The etch step H2O2(g) → H2O (near the surface, with no covalent bond to it) + O (on its neighbour Si and the site's own Si), with the surface's Si-Si (the named bond) parted (the first reaction of H2O2 near the Si-Si back bond of (*Si)2Si(OH)2; once the site has reacted with 1 H2O) on Si(100)-(2×1) surface with every surface dimer terminated by one H per atom (1.18 nm² supercell) was studied in HSE06-D3(BJ)//r²SCAN+rVV10 with a CCSD(T) cluster correction (remark: not checked against measurements), where its energy of adsorption before the reaction step (negative if bound) equals -0.54 eV and its energy of the product relative to the separated reactants equals -5.91 eV.